Simulation summary

Compound & Symmetry & System & Theory & Cleaving energy [J/m^2] \\
\hline
Ga2TeSe & #160 & ultrathin sheet, 1 monolayer & PBE+D3(BJ) & 0.3 \\